## Sc₂O₃ [#164], +3.6% axial strain in the [11-20] direction
PBEsol results
lattice parameter a: 3.330 Å
c: 5.539 Å
theoretical density: 4.187 g/cm³
average nearest-neighbor distance: 2.074 Å
shortest Sc–neighbor distance in the first coordination shell: 2.033 Å
maximum first-shell bond length around scandium: 2.474 Å
experiment: unstrained Sc2O3 (Ia-3): density 3.88 g/cm³

## RbBa₂V₃O₁₀ [#123]
PBE+U results
highest spin moment of any atom: 0.000 μ_B

## Sc₂ZnSiO₆ [#14]
LDA results
computed direct gap Eg,dir: 4.318 eV

## TaNbCo₆ [#123]
PBE results
volume: 12.0 Å^3/atom

## Mn₆FePd [#200]
r2SCAN results
remark: not the ground state; doubtful: the average over energy may be far from the value at the Fermi level itself, and can even change the other way
electronic density of states near the Fermi level (within about 0.2 eV): 0.909 states/eV per atom

## 19H-SiC [#156]
PBE results
lattice parameter a: 3.099 Å
c: 48.18 Å
theoretical density: 3.156 g/cm³
average nearest-neighbor distance: 1.898 Å
shortest Si–neighbor distance in the first coordination shell: 1.897 Å
maximum first-shell bond length around silicon: 1.907 Å
experiment: a = 3.073, c = 47.75 Å (α, 19-layer); SiC (6H, P63mc): density 3.21 g/cm³

## Si4GeC2Sn [Pm], Pm order with 57% unlike pairs
SevenNet-l3i5 (machine-learned potential) results
remark: doubtful: it relaxed to a cell whose proportions differ from the given one's by over 8%
energy relative to the Pm ordering with 71% unlike pairs: 71.15 meV atom⁻¹

## SbSe3 [P4/mmm]
PBEsol results
remark: doubtful
average vF: 10.58 10⁵ m/s

## BaPbAl4Te8 [P422], +3% biaxial strain in the (001) plane
HSE06 results
computed direct gap Eg,dir: 2.264 eV

## ScInN₂ [#156], biaxially strained by -0.75% in the (0001) plane
PBEsol results
computed bandgap energy: 1.45 eV

## RuCoSi₂ [#4], biaxially strained by -4.5% in the (001) plane
PET-OMat-S (machine-learned potential) results
volume: 11.7 Å^3/atom

## Ag₂NiSn [#225], at the lattice parameters of Cu₂NiSn
r2SCAN results
electronic density of states near the Fermi level (within about 0.2 eV): 0.346 states/eV per atom
average vF: 9.386 10⁵ m/s
highest spin moment of any atom: 0.000 μ_B

## TaPV₂O₁₀ [#6]
CHGNet 0.3.0 (machine-learned potential) results
remark: doubtful: it relaxed to a cell whose proportions differ from the given one's by over 8%; without LO-TO splitting
highest-frequency Γ mode without LO–TO splitting: 1241 cm⁻¹

## NaGaTe₂ [#122], at the lattice parameters of AgGaTe₂
r2SCAN results
remark: doubtful
conduction-band effective mass: 0.65 m₀

## MgBeO2 [P3m1], +1.5% uniaxial strain along [1-100]
HSE06@PBE results
computed direct gap Eg,dir: 6.260 eV

## NaBaTiBiO₆ [#216]
PBE results
polycrystalline shear modulus in the Voigt-Reuss-Hill approximation: 74.47 GPa
VRH Young's modulus: 188.2 GPa
elastic constant C11: 257.0 GPa
elastic constant C12: 70.36 GPa
elastic constant C44: 64.02 GPa

## CdZnSe2 [Pmc21]
Stillinger-Weber (force field) results
remark: without LO-TO splitting
highest-frequency Γ mode without LO–TO splitting: 318 cm⁻¹

## CdSnO₃ [#12]
PBEsol results
E_f: -1.42 eV per atom

## Zn₄SSe₂Te [#25], +2% axial strain in the [100] direction
GLLB-SC results
hole effective mass mh* harmonically averaged over directions: 0.295 m₀

## In₂NiAg₂Cu₇ [#25]
MACE-MPA-0 (machine-learned potential) results
volume: 14.5 Å^3/atom

## PbTiCl₃I₃, 2D form
r²SCAN+rVV10 results
electron affinity (EA): 5.10 eV

## Mg₃Al₂O₆ [#160]
rigid-ion Morse (force field) results
elastic constant C44: 34.81 GPa
νH: 0.415
polycrystalline P-wave velocity: 8.153 km/s
speed of sound (shear waves, polycrystal): 3.111 km/s
ΘD (elastic): 480.2 K

## Ga₃PSb₂ [#119]
PBEsol results
volume: 25.5 Å^3/atom

## CdZnSn₂O₆ [#146], -1% axial strain in the [11-20] direction
PBEsol results
elastic strain energy: 0.748 meV atom⁻¹
stress along the uniaxial loading direction (positive for tension): -1.737 GPa

## Mn₆Co₂CN [#123]
revPBE results
net magnetization: 1.91 Bohr magnetons per atom

## SbVC2 [R3m]
r²SCAN+rVV10 results
E_f: 0.67 eV per atom

## Mn16HgAl12 [I-43m]
PBE results
E_f: 0.06 eV per atom

## CuAu-ordered InGaP₂
PBE results
softest optical mode frequency at q = 0 (negative if unstable): 79.94 cm⁻¹

## Rb2Pd3Se4 [Fddd], +1.5% biaxial strain in the (001) plane
PBEsol results
elastic strain energy: 2.159 meV atom⁻¹
⟨σ∥⟩ (tension positive): 0.894 GPa

## Ag₂CuIn [#119], at the lattice parameters of Ag₂CuAl
PBEsol results
average nearest-neighbor distance: 2.727 Å
In-site bond length averaged over the 12 nearest neighbours: 2.760 Å

## TiHf3Se4Te4 [P3m1]
rVV10 results
remark: doubtful: it includes the strain energy of another functional's geometry
E_f: -0.95 eV per atom

## beta-Sn₃N₄, -3% axial strain in the [0001] direction
PET-MAD-S 1.6 (machine-learned potential) results
elastic strain energy: 10.89 meV atom⁻¹
stress along the uniaxial loading direction (positive for tension): -6.949 GPa